DFT results

compound	system	theory	effective coordination number of scandium	mean Sc bond length [Å]	effective coordination number of hafnium	mean Hf bond length [Å]	effective coordination number of tungsten	mean W bond length [Å]
Pca2₁ HfO2 with Sc on 12.5% and W on 6.25% of the cation sites	σ = 0, single SQS configuration, Hf26Sc4W2O64	r2SCAN+rVV10	6.5	2.150	6.7	2.125	5.9	1.946